When an O atom (bonded to 2 In and 2 Ga at 2.01 to 2.34 Å) in amorphous InGaZnO4 generated with a cooling rate of 3 K/ps (quenched, defect-free, sample ID 8) is calculated with HSE06 on r2SCAN geometries (remark: such values missed their lab check; a learned potential made the glass), the nuclear quadrupole coupling constant C_Q of ¹⁷O is -1.87 MHz.